Simulation summary

CdIn3SnP5 [C2221, orthorhombic] / r2SCAN+rVV10 / formation enthalpy -0.3 eV per atom